We ran GW (G₀W₀@r²SCAN) on Ag4HgGe2S7 (Cc) and found that its calculated band gap is 1.54 eV.

We ran DFT-r2SCAN on Ba3Zn2Sn4 (C2/m) (biaxially strained by +2% in the (001) plane, cell otherwise fixed) and found that its calculated band gap is 0.00 eV.

When FeCo2Pd (P3m1) is calculated with HSEsol, the calculated band gap is 0.00 eV.

We ran DFT-PBEsol on KNaMnH6 (F-43m) and found that its calculated band gap is 2.14 eV.

We ran DFT-HSE06 on La4PtSeS2 (P2/m) and found that its calculated band gap is 0.00 eV.

We ran DFT-HSE06 on Li5PS4Cl2 (Amm2) and found that its calculated band gap is 3.84 eV.

We ran DFT-PBEsol on ordered ScHf2.5Zr0.5N4 (I4/mmm) (at a pressure of 4 GPa) and found that its calculated band gap is 0.00 eV.

Experimentally, As2O3 (monoclinic, P21/c) has a band gap of 4.0 eV. When diarsenic trioxide (P-42_1c) is calculated with DFT-HSE06, the calculated band gap is 4.25 eV.

When Ru2RhNi2Ti5 (R-3m) is calculated with DFT-PBEsol, the calculated band gap is 0.00 eV.

We ran HSE12 on silver tetracyanoborate (P-43m) and found that its calculated band gap is 6.58 eV.

Measurements on unstrained TeO2 (P41212) find an optical gap of 3.5 eV. We ran DFT-HSE06 on γ-tellurium dioxide (+2% axial strain along [001] at fixed cross-section) (remark: doubtful: a control may not isolate what it is meant to, or may not be quite as described) and found that its calculated band gap is 4.28 eV.

When CdZnTe2 (Fdd2) is calculated with DD-RSH-CAM, the calculated band gap is 1.91 eV.

When unstrained CdO (Fm-3m) is measured, the optical gap is 2.1 eV (mostly optical values, may exceed electronic gap). When CdO (Fm-3m) (+0.8% biaxial strain in the (001) plane) is calculated with MGGAC, the calculated band gap is 0.24 eV.

When Y4Zn3Ga (R-3m) (+1.2% uniaxial strain parallel to [1-100]) is calculated with DFT (LDA), the calculated band gap is 0.00 eV.

When Ta6TiRu (I4/mmm) is calculated with WC, the calculated band gap is 0.00 eV.

We ran DFT-r2SCAN on TiGeO4 (I-4) (in the unit cell of SiGeO4) (remark: doubtful: two programs disagree under PBEsol) and found that its calculated band gap is 4.69 eV.

When PbCd2STe2 (Imm2) is calculated with evGW0@r²SCAN, the calculated band gap is 1.73 eV.

When Np2Te5 (P4_2/nmc) (+1.5% uniaxial strain parallel to [110]) is calculated with DFT-HSE06, the calculated band gap is 0.00 eV.

We ran DFT-HSE06 on Pb2HgO2Cl2 (C2/m) and found that its calculated band gap is 3.51 eV.

When LiBa4Bi3O12 (Im-3m) is calculated with DFT-HSE06 (remark: doubtful: two programs disagree under PBEsol), the calculated band gap is 2.06 eV.

We ran DFT-r2SCAN on CsRbH2 (P4/mmm) (-2.4% biaxial strain in the (110) plane) and found that its calculated band gap is 3.22 eV.

When Na5CuN2 (I4/mmm) (+1% uniaxial strain along [001], other dimensions held) is calculated with DFT-r2SCAN, the calculated band gap is 0.00 eV.

When ZrHf4Co (P4/mmm) (-2.4% uniaxial strain parallel to [001]) is calculated with DFT-HSE06, the calculated band gap is 0.00 eV.

We ran mBJ on FeAsP (P2/m) and found that its calculated band gap is 0.53 eV.

When ordered HfSi0.5Ge0.5 (Fm-3m) (at a pressure of 12 GPa) is calculated with DFT-PBEsol, the calculated band gap is 0.00 eV.

When In4NAs3 (Pmm2) is calculated with DFT (LDA), the calculated band gap is 0.00 eV.

When Ba2AlSnP (P21/m) is calculated with MS0, the calculated band gap is 0.35 eV.

When IrNiCu3Al5 (P4mm) is calculated with r²SCAN+rVV10, the calculated band gap is 0.00 eV.

When Na2ScFeO4 (P2/m) is calculated with PBEsol+DMFT, the calculated band gap is 3.79 eV.

When Pt3Ir2Co5 (P3m1) (biaxially strained by +2.25% in the (0001) plane, cell otherwise fixed) is calculated with DFT-PBEsol, the calculated band gap is 0.00 eV.

When TiBi2Sb (Cmc2_1) (in the unit cell of HfBi2Sb) is calculated with DFT-HSE06, the calculated band gap is 0.00 eV.

When Ba2PbTiO6 (Fm-3m) (biaxially strained by +3% in the (001) plane, cell otherwise fixed) is calculated with DFT-PBEsol, the calculated band gap is 1.08 eV.